A neutral Ca vacancy (V_Ca) in CaZn2Al2 (I4/mmm, #139) (25-atom cell, from the pure elements) was studied in optB88-vdW (remark: doubtful: it includes the strain energy of another functional's geometry), where its formation energy E_f equals 3.48 eV.
A neutral Ir vacancy (next to 5 Ir and 7 Rh) in Ir2Rh3 (P-1) (30-atom cell, Rh-rich) was studied in PET-OMat-S (machine-learned potential), where its formation energy E_f equals 1.74 eV.
A neutral Te vacancy (site 5 of 7) in Zn8STe7 (R3m) (48-atom cell, from the pure elements) was studied in PET-OMAD-S (machine-learned potential) (remark: doubtful: the cells may differ in a second way, such as a distortion that only some of them made, so their differences needn't come from the stated change), where its formation energy E_f equals 3.00 eV.
A neutral Pt-on-Ga antisite (8-fold site) in Sr2MgPt4Ga3 (P-4m2) (40-atom cell, from the pure elements) was studied in rMS-RPBEl (remark: doubtful: it includes the strain energy of another functional's geometry), where its formation energy E_f equals 0.49 eV.
Within GGA-PBEsol, neutral interstitial N (N_i) in YPdAl5 (P4/mmm, #123) (28-atom cell, from the pure elements) is found to have a formation energy E_f of -0.95 eV.
Within BEEF-vdW, a neutral H interstitial in PtPd5 (C2/m) (36-atom cell, Pt-rich) (remark: doubtful: it includes the strain energy of another functional's geometry) is found to have a formation energy E_f of 0.38 eV.
A neutral Ge-on-Cu antisite defect (Ge_Cu) (4-fold site) in La2Cu3PtGe4 (P-4m2, #115) (30-atom cell, from the pure elements) was studied in SG4 (remark: doubtful: it includes the strain energy of another functional's geometry), where its formation energy E_f equals -0.03 eV.
Within HSE06, a neutral Sn vacancy (V_Sn) in Zr4SnPN2 (P-6m2, #187) (32-atom cell, from the pure elements) (remark: doubtful: it includes the strain energy of another functional's geometry) is found to have a formation energy E_f of 2.28 eV.
Within GGA-PBEsol, a neutral Sc-on-Ga antisite defect (Sc_Ga) in ScCoNiGa (F-43m, #216) (32-atom cell, from the pure elements) is found to have a formation energy E_f of 0.92 eV.
A neutral Si vacancy (next to 1 Si and 3 Sn) in Sn7Ge5Si4 (P1) (32-atom cell, from the pure elements) was studied in SCAN+rVV10 (remark: doubtful: it includes the strain energy of another functional's geometry), where its formation energy E_f equals 1.17 eV.
A neutral native As interstitial (As_i) in ordered GaP0.75As0.25 (Pm, #6) (32-atom cell, from the pure elements) was studied in r²SCAN, where its formation energy E_f equals 4.25 eV.
Within MACE-MPA-0 (machine-learned potential), a neutral O vacancy (site 2 of 3) in Sn3GeO8 (C222) (36-atom cell, from the pure elements) is found to have a formation energy E_f of 3.87 eV.
Within GGA-PBEsol, a neutral Ge vacancy (V_Ge) (site 2 of 4) in Co3NiGe8 (C2, #5) (36-atom cell, from the pure elements) is found to have a formation energy E_f of 1.86 eV.
A neutral Al vacancy (V_Al) (13-fold site) in Rh3Al4 (R-3m, #166) (28-atom cell, Rh-rich) was studied in r²SCAN, where its formation energy E_f equals 1.63 eV.
Within GGA-PBEsol, a neutral Sb vacancy (V_Sb) (next to 1 Al and 3 In) in InAl2AsSb2 (P1, #1) (48-atom cell, from the pure elements) (remark: doubtful) is found to have a formation energy E_f of 1.58 eV.
Within HSE06, a neutral Pb vacancy (V_Pb) (site 1 of 2) in PbSnSe2 (P-1, #2) (24-atom cell, from the pure elements) (remark: doubtful: it includes the strain energy of another functional's geometry) is found to have a formation energy E_f of 0.98 eV.
Within SevenNet-0 (machine-learned potential), a neutral F vacancy (V_F) (next to 2 Y) in ordered Na0.5Li0.5YF4 (Cmcm, #63) (24-atom cell, from the pure elements) is found to have a formation energy E_f of 6.28 eV.
Within GGA-PBEsol, a neutral Au vacancy (V_Au) in La2Rh2Au (Cmmm, #65) (25-atom cell, from the pure elements) is found to have a formation energy E_f of 2.01 eV.
Within HSE06, a neutral Si vacancy (V_Si) (site 7 of 8) in ordered Hf0.5Ti0.5NiSi4 (P1, #1) (36-atom cell, from the pure elements) (remark: doubtful: it includes the strain energy of another functional's geometry) is found to have a formation energy E_f of 1.42 eV.
Neutral interstitial Cu (Cu_i) in tetragonal CsAgCl2 (32-atom cell, from the pure elements) was studied in LDA (remark: doubtful: it includes the strain energy of another functional's geometry), where its formation energy E_f equals 2.57 eV.
Within r²SCAN, a neutral native O interstitial (O_i) in Sr3Ta4O12 (Im-3, #204) (38-atom cell, from the pure elements) is found to have a formation energy E_f of -2.30 eV.
Within GGA-PBEsol, a neutral Pu-on-Sr antisite defect (Pu_Sr) in SrPuO4 (R-3m, #166) (24-atom cell, from the pure elements) is found to have a formation energy E_f of -2.96 eV.
A neutral In-on-Sc antisite defect (In_Sc) (site 2 of 2) in ordered Sc0.4In0.2Al0.4N (Imm2, #44) (50-atom cell, from the pure elements) was studied in GGA-PBEsol, where its formation energy E_f equals 4.94 eV.
Within r²SCAN+D3(BJ)-ATM, a neutral Sn vacancy in Sc2Pd2Sn (R-3m) (35-atom cell, from the pure elements) is found to have a formation energy E_f of 3.52 eV.